Q: What does LAK on r2SCAN geometries give for an O atom (bonded to 1 In and 3 Zn; 3.61 Å from the defect) at an O vacancy holding one H (charge -1; as H on metal; the missing O was bonded to 2 Ga and 1 Zn; nearest metals Ga at 1.6 Å, Zn at 1.6 Å, Ga at 1.9 Å, Zn at 3.6 Å and Ga at 3.8 Å) in amorphous InGaZnO4 (remark: such values missed their lab check; a learned potential made the glass; metals trap two of the electrons, and in HSE06 such forms are almost never as stable as charge +1; includes a lasting rearrangement of the glass)?
A: The ¹⁷O NMR quadrupolar coupling parameter C_Q is 0.73 MHz.